First-principles data

We ran rev-vdW-DF2 on ZrUS₂Se₂ in Pmn2₁, No. 31 (remark: doubtful: it includes the strain energy of another functional's geometry) and found that its energy of mixing ΔE_mix (reference states: USSe and ZrSSe, both in space group Pnma) is 33.73 meV/atom.